Si4CGe3 (#121), B substituting for C, 1 in every 8 substituted / PBEsol (remark: doubtful) / substitutional energy: -0.08 eV